DFT results

We ran r2SCAN+rVV10 on β-Si₃N₄(101̄0) (4.5 NH₂ nm⁻², 4.5 NH nm⁻²) covered with 4.5 nm⁻² of adsorbed HF (1.32 nm² cell) and found that its initial-state mean Bader charge of the surface silicon atoms that go on to bond 1 added F is 3.21 e, its mean net atomic charge (Bader) after modification, surface Si with 1 added F neighbours is 3.26 e, its starting mean length of the surviving Si–N back bonds at surface Si to which 1 added F will be bonded is 1.733 Å and its mean d(Si–N) of intact back bonds, post-modification, surface Si with 1 added F is 1.715 Å. We ran PBEsol on HSE06 geometries on Sb on the Ge site complexed with a Ge monovacancy in rutile GeO₂ in #136 (charge -2, spin 1/2, about C1 symmetry, nucleus: Ge with 6 O at 1.87 to 1.94 Å, 3.27 Å from the atom with the most spin) and found that its ⁷³Ge quadrupolar coupling constant is 16.1 MHz and its net unpaired spin inside the atomic Voronoi polyhedron is -0.001 electrons. We ran rev-vdW-DF2 on an ordered monolayer of the phosphonic acid C12H24F3O3P (R-PO(OH)2 → RPO3H* + ½ H2, R = 12,12,12-trifluorododecyl) on clean TiN(100) surface (4.48 molecules per nm², 2 per cell) and found that its number of gauche defects in the chains is 0 per cell, its ⟨N_bonds⟩ (molecule–surface) is 2 per molecule and its mean d(O_mol–Ti_surf) is 2.07 Å. We ran HSE06-D3(BJ)//r2SCAN+rVV10 on the etch step (*N)(*O)2Si(OH) + H2O(g) + H2O(g) → (*N)(*O)Si(OH)2 + *OH + H2O(g) (H2O breaking the Si-O back bond, with a second H2O as the proton's relay) on a-Si₂N₂O (1.7 NH₂ nm⁻², 3.4 OH nm⁻², 3.4 NH nm⁻²) (at the Si that starts bonded to O at 1.62, O at 1.63, O at 1.63 and N at 1.71 Å, whose 1.63 Å bond breaks, 1.18 nm² cell) (remark: not checked against measurements; its edge-sharing tetrahedra may be unusually reactive; one patch of a glass that a learned potential made; one site of one small amorphous model; the surface is metastable, as it has a lower form) and found that its net energy change from isolated reactants to isolated products is 0.15 eV and its energy change on forming the adsorbed products from the separated reactants is -0.87 eV. When Si on the Ga site complexed with Ti on the Ga site in monoclinic Ga₂O₃ (charge +1, spin 1/2, on the Ga site with 4 O at a mean 1.84 Å and the Ga site with 6 O at a mean 2.00 Å, about Cs symmetry, nucleus: Ga with 4 O at 1.82 to 1.86 Å, 3.3 Å from the atom with the most spin, mean of 2 alike) is calculated with DD-PBE0 on HSE06 geometries, the nuclear quadrupole coupling constant (NQCC) of gallium-69 is 13.8 MHz and the net unpaired spin inside the atomic Voronoi polyhedron is 0.003 electrons. We ran rev-vdW-DF2 on the band of the Hf-O stretch of O bonded to Hf and Si (mixed with the Si-O stretch of O bonded to Hf and Si; one mode per cell) at the reacting site after the step Hf-O-H* + SiH3(NiPr2) → Hf-O-SiH3* + HNiPr2 (earlier: HfCl4 binds at O-H and loses Cl as HCl, then H2O replaces the grafted group's Cl with OH, releasing HCl (three times)) on α-cristobalite SiO2(101) with 4.9 single silanols per nm² (1.6 nm² cell) (remark: such values missed their lab check in r2SCAN+rVV10; the product may have lower forms; less sure, as it couples to atoms that were held) and found that its harmonic frequency is 381 cm⁻¹. We ran r2SCAN on HSE06 geometries on Ti on Hf's site next to interstitial O in monoclinic HfO2 in P21/c (charge -1, spin 1/2, about C1 symmetry, nucleus: Hf with 8 O at 2.05 to 2.33 Å, 2.12 Å from the atom with the most spin) (remark: this charge is never the stable one) and found that its net unpaired spin inside the atomic Voronoi polyhedron is -0.014 electrons. We ran r2SCAN on HSE06 geometries on C on the O site complexed with Hf on the Zr site in monoclinic ZrO₂ (charge +3, spin 1/2, on the O site with 3 Zr at a mean 2.09 Å, about C1 symmetry, nucleus: O with 3 Zr at 2.14 to 2.20 Å and 1 Hf at 2.30 Å, 2.54 Å from the atom with the most spin) (remark: in a test radical the isotropic part was over 25% off the all-electron value) and found that its isotropic hyperfine parameter a for ¹⁷O is -14.9 MHz and its ¹⁷O anisotropic HFCC A_aniso (A∥ = A_iso + 2A_aniso) is -3.27 MHz. We ran RPBE//rev-vdW-DF2 on Ru(acac)2(CO)2 adsorbed on Ru(10-15) precovered with 5.9 Al per nm² (1.69 nm² cell, acac: acetylacetonate) (remark: the same calculation in rev-vdW-DF2 missed its lab check on clean surfaces) and found that its adsorbate binding energy (negative = attractive) is -1.43 eV. When an ordered monolayer of the alcohol C8H18O (R-OH → RO* + ½ H2, R = octyl) on pristine Ir(111) (3.93 molecules per nm², 1 per cell) is calculated with rev-vdW-DF2 (remark: not checked against measurements; a thicker slab probably binds a little more strongly), the energy change per molecule on reaction of the gas with the uncoated surface (negative if energy is released) is -0.64 eV and the area-normalised energy of reaction between the uncoated substrate and the vapour (negative when exothermic) is -2.5 eV/nm². When Mg at a substitutional site in diamond-cubic Ge (at the measured lattice, charge -1, spin 1/2, about Cs symmetry, nucleus: Ge with 4 Ge at 2.44 to 2.46 Å, 6.32 Å from the atom with the most spin, mean of 2 alike) is calculated with DD-PBE0 on HSE06 geometries (remark: not fully relaxed; probably depends on the cell's size; sensitive to the k-mesh), the net unpaired spin inside the atomic Voronoi polyhedron is 0.020 electrons. When an N atom (in a molecule with no bond to the surface; bonded to 2 C and Si; accepting an H bond from O) of intact adsorbed SiMe3(NEt2) on amorphous Al₂O₃ with 7.2 OH groups/nm² (coverage 0.90 per nm²) is calculated with r2SCAN on r2SCAN+rVV10 geometries (remark: one small patch, and a learned potential made the glass; the surface is metastable, as it has a lower form), the Bader atomic charge q(N) in the electronic ground state is -1.50 e, the Q_Bader of N (final state, incl. core-hole charge) is -1.32 e and the increase in the adsorbate's Bader electron population with the core hole (an overestimate of the charge transfer) is 0.11. When a freestanding 0.67 nm (100) film of NbP in #109 (4 atomic layers, with 2.6 O atoms/nm² adsorbed in an ordered layer on the top face) is calculated with r²SCAN (remark: not checked against measurements; magnetic here, unlike the bulk, perhaps spuriously), the adsorption energy per O atom relative to ½ O₂ (negative = bound, no ZPE) is -5.28 eV. We ran harmonic transition-state theory on RPBE//rev-vdW-DF2 on the reaction CH3CH(CH3)OH* → CH3CH(CH3)O* + H* on Mo(110) precovered with 10.7 F per nm² (1.12 nm² cell) (remark: the layer has a lower arrangement that the search missed; the barrier may be too high, as the path starts above the reactants' lowest state; any barrier to entering the layer is left out; may be too fast, as any rise to the separated fragments isn't counted) and found that its log₁₀ of the reaction probability per gas-surface collision at 300 °C, without blocking by the layer is -7.1. When the reaction Al-O + H2 → Al-H + H-O of one molecule with one Al-O bond in vitreous HfAl₂O₅ (at one 1.66 Å bond picked for a low transition state, with the attacked Al bonded to 4 O, and the leaving O to 2 Al at an angle of 139° to the bond) is calculated with PBE0-D3(BJ) on r2SCAN+rVV10 geometries (remark: a learned potential made the glass), the calculated supercell bandgap at the Γ point prior to insertion of the molecule is 6.43 eV and the calculated E_g (supercell, Γ, pre-reaction complex) is 6.51 eV. When a single gold atom on the (100) face of tungsten is calculated with transition-state theory on r2SCAN+rVV10 (remark: this method missed its lab check on barriers; the program warned about an electronic state; the slab's magnetism may be an artefact), the per-path rate constant for hopping in the direction with the second-lowest barrier at 25 °C is 5500 s⁻¹, the per-path rate constant for hopping in the direction with the second-lowest barrier at 100 °C is 260000 s⁻¹, the per-path rate constant for hopping in the direction with the second-lowest barrier at 250 °C is 2.1e+07 s⁻¹ and the per-path rate constant for hopping in the direction with the second-lowest barrier at 400 °C is 2.4e+08 s⁻¹. When Co on Ga's site in zinc-blende GaAs in F-43m (charge -1, spin 3/2, about Td symmetry, nucleus: Co with 4 As at 2.42 Å, part of the defect and with the most spin) is calculated with r2SCAN on HSE06 geometries (remark: transition-metal guests' couplings missed their lab check; the orbital term is left out, and may be large; in a test radical the isotropic part was over 25% off the all-electron value), the isotropic hyperfine coupling constant of ⁵⁹Co is -54.0 MHz and the ⁵⁹Co anisotropic HFCC T (A_∥ = a_iso + 2T) is 0.00 MHz. We ran rev-vdW-DF2 on the reaction Ni(CH3CH(CH2)CH3)(tmeda)Cl* → Ni(CH3C(CH2)CH3)(tmeda)Cl* + H* on Al-terminated Ni2Al3(10-11) (tmeda: tetramethylethylenediamine) (remark: further bonds break past the saddle) and found that its C-H bond length in the transition state (breaking bond) is 1.80 Å, its TS imaginary mode frequency with a frozen slab (absolute value) is 396 cm⁻¹, its Q_ads^TS (Bader, net) is -0.90 e and its ZPVE correction to the forward barrier height is -0.14 eV. We ran r2SCAN-D4/SMD//B3LYP-D4 on the oxidation by aqueous ClO⁻ of the Si-Si bond at a (100)-like SiF₂-Si edge site of the H-terminated Si10 cage model of silicon (3 further explicit waters, etchant at 1 mol/L, one-step oxidation) (remark: this method missed its lab check) and found that its Gibbs energy change ΔG for forming the prereaction complex from the separated reactants at 25 °C is 34.8 kJ mol⁻¹ and its ΔG_PC relative to isolated reactants (T = 25 °C) is -459.1 kJ mol⁻¹. When Cr on the Ti site in TiAl₃ in #139 is calculated with RPBE on r2SCAN geometries, the local magnetic moment on Cr is 1.43 μB. We ran r2SCAN ΔSCF on r2SCAN+rVV10 geometries on an O atom (in HO2; bonded to O, and to Zn of the surface; accepting an H bond from O) of reacted H2O2 (split into HO2 (on Zn) and H (on O)) on hydroxylated (0001) slab of wurtzite ZnO (bridging OH: 5.6 nm⁻²) (coverage 0.92 per nm²) (remark: not checked against measurements; the slab has an unscreened polarization field; other products may be lower; less sure, as electrons probably drifted into a level that the hole pulls down) and found that its O 1s CLS vs. gaseous H₂O₂ (O site bonded to H and O) is -6.19 eV and its final-state (screening) part of the O 1s shift relative to O bonded to H and O in gaseous H₂O₂ is -3.15 eV. When an O atom (neighbours Ga at 1.84 Å (which has 4 O), Ga at 1.85 Å (4 O), Ga at 2.15 Å (5 O)) in amorphous GaZnO_x (Ga/Zn = 5/1) (defect-free, quenched sample 1, 1 eV broadening, energy scale calibrated to ZnO's measured peak) is calculated with r2SCAN with half a core hole (remark: such values missed their lab check; a learned potential made the glass), the O K-edge absorption onset at a cross section of 0.25 Mb is 532.54 eV, the O K-edge XAS centroid (528–548 eV) is 539.13 eV, the O K-edge XAS peak position (1st of 4 peaks) is 534.4 eV, the O K-edge photoabsorption peak location (no. 2 of 4) is 536.7 eV, the O K-edge photoabsorption peak location (no. 3 of 4) is 539.7 eV and the energy position of peak 4 of 4 in the O K-edge X-ray absorption near-edge structure is 547.3 eV. We ran HSE on interstitial Zn near the a-SiO₂/a-InGaZnO₄ interface (model 2) (0.7 Å into the amorphous SiO2 from interface 1, bonded to 4 O at charge +2, bonded to 4 O at charge 0) (remark: one site in one model; includes a wider rearrangement of the stack; not converged with the cell's size; this method missed its lab check; includes rebonding) and found that its ΔQ (+2/0) is 33.6 amu^½ Å. When dissociation of adsorbed Al(N(CH₃)₂)I2 into adsorbed AlI₂ and adsorbed N(CH₃)₂ on Al-terminated D023-ZrAl₃(110) is calculated with optB88-vdW//rev-vdW-DF2 (remark: this method puts whole depositions too far uphill), the Δ_rE for separately adsorbed species is -0.12 eV.